- a-C:H (36 at.% H, C$_{96}$H$_{54}$), reaction C=C + NH3 → C(NH2)-CH of one molecule with one C=C bond, at one 1.32 Å bond picked as typical, with the attacked C bonded to 3 C, and the double bond's other C to 3 C at angles of 116° and 126° to the bond, before the molecule comes: r2SCAN+rVV10 (remark: the glass is a bond-switching model) Bader charge of the attacked C 0.12 e, Bader charge of the double bond's other C -0.22 e